Calculated properties

RPBE//r2SCAN+rVV10 predicts that the etch step (*GeH)(*Si)2Si(OH) + HF(g) + HF(g) → (*GeH)(*Si)SiF(OH) + *SiH + HF(g) (HF breaking the Si-Si back bond, with a second HF as the proton's relay) on Si0.5Ge0.5(100) with Si–OH and Ge–H on every dimer, alternating between the two sides of the row (at the Si that starts bonded to O at 1.66, Si at 2.35, Si at 2.36 and Ge at 2.47 Å, whose 2.35 Å bond breaks, 1.22 nm² cell) (remark: not checked against measurements; a better way to the gas may need less; one random arrangement of the alloy) has a desorption energy of the gaseous product of 0.15 eV.
DFT (r2SCAN) predicts that an O atom (neighbours In at 2.05 Å (which has 6 O), In at 2.07 Å (6 O), In at 2.29 Å (5 O), In at 2.50 Å (4 O); 3.19 Å from the defect) at an O vacancy holding one H (charge -1; as H on metal; the missing O was bonded to 2 In and 2 Zn; nearest metals In at 1.4 Å, In at 2.3 Å, Zn at 2.4 Å, Zn at 3.1 Å and Zn at 3.1 Å) in amorphous indium gallium zinc oxide with an atomic ratio of In:Ga:Zn = 2:1:3 (remark: not checked against measurements; a learned potential made the glass; it may ionize in a larger cell; metals trap two of the electrons, and in HSE06 such forms are almost never as stable as charge +1; without the cell's charged background, about 0.2 eV higher per unit of positive charge; with the core hole its sign may differ) has an initial-state O 1s binding-energy shift (relative to its element's mean in the defect-free film) of -0.34 eV and an initial-state O 1s binding-energy shift (relative to the same atom without the defect) of -0.50 eV.
hybrid DFT (HSE06) predicts that hafnium incorporated on the silicon sublattice paired with nitrogen incorporated on the oxygen sublattice in alpha-quartz silicon dioxide (charge +2, spin 1/2, about C1 symmetry, nucleus: O with 2 Si at 1.58 to 1.64 Å, 2.76 Å from the atom with the most spin) has a net p spin on the atom (in its PAW sphere) of 0.017 electrons.
r2SCAN+rVV10 gives the tetragonal (P42/nmc) phase of ZrO2 doped with Sc on 12.5% of cation sites, with 3.12% of the O sites vacant for charge compensation (clamped to the polar phase's (001) plane at 0% biaxial strain, in its own lowest orientation, one quasi-random Zr28Sc4O62 cell) (remark: not checked against measurements) a shortest edge of the pseudocubic cell of 5.064 Å, a middle edge of the pseudocubic cell of 5.073 Å and a longest edge of the pseudocubic cell of 5.232 Å.